According to r2SCAN+rVV10//rev-vdW-DF2, the reaction Ir(C2H4)2(acac)* → Ir(C2H4)2* + acac* on Ir(111) precovered with 7.4 O per nm² (1.61 nm² cell, acac: acetylacetonate) (remark: the same calculation in rev-vdW-DF2 missed its lab check on clean surfaces' barriers) has an activation barrier from the adsorbed reactant of 1.10 eV, an energy of the transition state relative to the gas-phase reactant of -1.20 eV and an energy of the transition state less that on the clean surface, both relative to the gas of 1.39 eV.